Simulation summary

Compound; Symmetry; System; measured; Theory; Remark; Result
In2SeS2; R-3m; -; -; r²SCAN; -; net magnetic moment μ 0.00 μB/atom
Mg3Sc2GeS4; C2/m; -; -; r²SCAN; -; bulk modulus K 80 GPa
potassium strontium chromium phosphide KSr5Cr8P8; Amm2; -; -; r2SCAN+rVV10; -; volume per atom 22.0 Å³/atom
α-Fe2O3; R-3c; -; ordered moment = 4.9 μB (α, for Fe), saturation magnetisation = 0.003 T (α, weak moment of canted antiferromagnet); HSE; -; "max. atomic moment 3.93 Bohr magnetons; saturation magnetization 0.00 T; energy change from FM to the most stable non-FM ordering -245 meV per magnetic atom"
Ni2BeSi; Fm-3m; -; -; r2SCAN, harmonic; -; "frequency of the lowest-lying optic mode at the Brillouin-zone centre (r²SCAN, imaginary taken as negative) 204 cm-1; ω_max(Γ) (r2SCAN, no LO-TO splitting) 411 cm-1; lowest phonon frequency at cell-doubling wave vectors from r2SCAN (negative values denote imaginary modes) 109 cm-1; wavenumber of the largest imaginary mode at the r²SCAN level (written as negative, 0 if absent) 0 cm-1; upper limit of the r2SCAN phonon spectrum 433 cm-1; r2SCAN phonon frequency averaged over all modes 275 cm-1"
calcium gadolinium oxide CaGd2O3; I4/mmm; (110)-oriented surface; -; r²SCAN; -; surface energy per unit area 0.92 J m-2
ScGa2O2; R-3m; (0001) surface; -; r²SCAN; on (0001), nearest to Ga; "Ea(H2(g) dissociative adsorption, r2SCAN) 1.05 eV; H2 dissociation TS energy (r2SCAN) 1.05 eV"
Ni4Al3Si; R-3m; -; -; r²SCAN; -; ΔHf -0.61 eV/atom
Lu8O11; P-1; (11-1) surface; -; r²SCAN; -; surface energy per unit area 1.09 J m-2
tantalum nickel arsenide TaNiAs2; P6_3/mmc; -; -; r²SCAN; -; ΔHf -0.45 eV/atom
potassium cadmium oxide K2CdO2; Pbcn; -; -; r²SCAN; -; "ρ 3.88 g/cm^3; formation energy with respect to competing phases -22 meV atom⁻¹; atomisation energy per atom 2.99 eV/atom"
ZrRu2; Fd-3m; -; -; r²SCAN; the magnetic order is undecided; net magnetic moment μ 0.00 μB/atom
ordered Ta0.5Nb0.5C; P6_3/mmc; (10-10)-oriented surface; -; r²SCAN; -; WF 3.75 eV
tantalum vanadium oxide Ta2V4O9; P-3c1; -; -; r²SCAN; -; "G-modulus 68 GPa; Young's modulus 182 GPa"
Ba2PtGe2Si; Pmm2; -; -; r2SCAN+rVV10; -; "G-modulus 33 GPa; Young's modulus 84 GPa"
Ba2CdZnTe4; I-42m; (211) surface; -; r2SCAN+rVV10; -; surface energy per unit area 0.45 J m-2